First-principles data

PBE0-D3(BJ)//ωB97X-D3(BJ) run on gas-phase dissociative ionization e⁻ + ZnMe(OSiH3) → ZnMe + SiH3O⁺ (rearranged) + 2 e⁻ (remark: not checked against measurements) finished: thermochemical threshold energy at 0 K = 10.77 eV
PBE0-D3(BJ)//ωB97X-D3(BJ) run on the gas-phase ion-pair formation e⁻ + NHtBu → NtBu⁺ (rearranged) + H⁻ + e⁻, parent molecule: tert-butylaminyl radical (remark: not checked against measurements) finished: thermochemical threshold energy at 0 K = 8.90 eV
B2GP-PLYP-D3(BJ)//ωB97X-D3(BJ) run on SH⁺ formation from an isolated H2S2 molecule (e⁻ + H2S2 → SH + SH⁺ + 2e⁻), parent molecule: disulfane (remark: not checked against measurements) finished: thermochemical threshold energy at 0 K = 12.85 eV
CCSD(T)//ωB97X-D3(BJ) run on electron-attachment-induced CF3 loss from gas-phase B(CF3)Cl2 giving BCl2⁻ (remark: not checked against measurements) finished: thermochemical threshold energy at 0 K = 2.88 eV
r2SCAN-D4//ωB97X-D3(BJ) run on gas-phase ion-pair formation e⁻ + SiEt3 → SiEt2⁻ + C2H5⁺ + e⁻ (remark: not checked against measurements) finished: thermochemical threshold energy at 0 K = 10.09 eV
CCSD(T)//ωB97X-D3(BJ) run on electron-attachment-induced CO loss from gas-phase Pd(CO)2 giving Pd(CO)⁻ (remark: not checked against measurements) finished: thermochemical threshold energy at 0 K = 0.86 eV
PBE0-D3(BJ)//ωB97X-D3(BJ) run on the gas-phase dissociative ionization e⁻ + InMe(OSiMe3) → In(OSiMe3) + CH3⁺ + 2 e⁻ (remark: not checked against measurements) finished: thermochemical threshold energy at 0 K = 10.57 eV
ωB97M-V//ωB97X-D3(BJ) run on gas-phase dissociative ionization e⁻ + HfCpF → HfF⁺ + Cp + 2 e⁻ (remark: not checked against measurements; spin-contaminated) finished: thermochemical threshold energy at 0 K = 11.41 eV